Simulation summary

LDA predicts that TlCdRhBr6 (P312) (remark: doubtful: it includes the strain energy of another functional's geometry) has an enthalpy of formation of -0.86 eV atom⁻¹.